Computed values

With DFT (PBEsol), we obtain for tetragonal WGeSi (I4mm) a vt (polycrystal) of 3.874 km s⁻¹ and an elastic Debye temperature θD of 526.0 K.
With r2SCAN meta-GGA, we obtain for cubic zinc dioxide (+1% equibiaxial strain in (110), other strain components zero) a strain energy Es of 2.211 meV per atom and a direction-averaged in-plane stress σip (positive for tension) of 3.591 GPa.
With Stillinger-Weber (force field), we obtain for trigonal ordered Zn0.5Hg0.5Te (P3m1) (+1.5% (11-20) biaxial strain) a strain energy Es of 3.134 meV per atom and a direction-averaged in-plane stress σip (positive for tension) of 1.073 GPa.
With DFT-LDA, we obtain for cubic AuSbSn (F-43m) a mean atomic volume of 24.7 A^3/atom.
Calculations on Sr2LuWO6 (C2/m) with r²SCAN+D3(BJ) yield a density of electronic states g(E) within roughly 0.2 eV on either side of the Fermi level of 0.350 states/eV per atom.
Calculations on MgGa2PbN4 (I-42m) with TASK yield a harmonic mean of the directional hole effective masses of 0.375 m_e.
With HSE12s, we obtain for tetragonal SrZn2SiAs (I4mm) a mean atomic volume of 20.6 A^3/atom.
With r2SCAN meta-GGA, we obtain for cubic LaZnCu4 (F-43m) (constrained to the LaAuCu4 lattice) an e-ph coupling constant of 0.495 and an electron MFP at 300 K of 4.188 nm.